| crystal | case | theory | result |
|---|---|---|---|
| gaseous WF3Cl2⁻ | triplet, anion of: dichlorotrifluorotungsten | ωB97X-D3(BJ) | Hirshfeld charge on the W atom 0.52 e; Hirshfeld charge on each F atom -0.25 e; Hirshfeld charge on each Cl atom -0.38 e; Hirshfeld spin population on the W atom 1.61; Hirshfeld spin population on each F atom 0.06; Hirshfeld spin population on each Cl atom 0.10 |
| gaseous WS2⁺ | doublet, cation of: tungsten disulfide | ωB97X-D3(BJ) | Hirshfeld charge on the W atom 0.83 e; Hirshfeld charge on each S atom 0.09 e; Hirshfeld spin population on the W atom 1.18; Hirshfeld spin population on each S atom -0.09 |